Simulation summary

1. scandium bismuth oxide Sc2BiO [P4/nmm]: r²SCAN+rVV10 ΔE_f -1.67 eV per atom
2. lanthanum molybdenum oxide La2Mo2O9 [P1], Fe interstitial: r²SCAN, against HSE06's band edges donor ionisation energy (E_C − E_D) 0.66 eV, ionization energy of the deepest defect level, measured from the nearer band edge 1.95 eV
3. LiLaBi2 intermetallic [P4/nmm], neutral La-site vacancy: r²SCAN+rVV10 total magnetic moment difference (cell with one vacancy minus perfect cell) 0.00 μB
4. aluminum sulfide Al2S3 [Cc], (010)-oriented surface: DFT (r2SCAN) surface energy per unit area 0.55 J m-2